First-principles data

olivine MgMnSiO4(100) surface
functional: r2SCAN+U+rVV10
surface energy per unit area: 1.09 J m-2

W3Se2S14(001) surface (#1)
functional: r2SCAN+D4
surface energy per unit area: 0.11 J m-2